- orthorhombic W3TaSe6Te2 (#25): r2SCAN+rVV10 (remark: doubtful) density of states within about 0.4 eV of the Fermi energy 0.242 states/eV per atom